Calculated properties

Hf4ZrS9Se (P3m1) / rMS-RPBEl / theoretical widest gap near the Fermi level 0.650 eV / theoretical gap between filled and empty levels 0.650 eV
Pt2S3Se (P3m1) / DD-r²SCANH / theoretical widest gap near the Fermi level 0.655 eV / theoretical gap between filled and empty levels 0.655 eV